Compound	System	Functional	WBI_min(Ti–F)	Greatest Wiberg index W(Ti–F)	Ti–oxo bond order (Wiberg)	Wiberg bond order of the Ti–hydroxide bond
aqueous [TiOF3(OH)]²⁻	distorted square pyramidal, singlet	ωB97M-V/SMD//B3LYP-D4 with no outer waters	0.53	0.54	1.67	0.62